Computed values

According to r2SCAN with HSE06 band edges, W2B on α-Ga2O3(0001) (remark: this method failed its lab check) has an electron barrier height of 0.94 eV and a hole barrier height of 3.69 eV.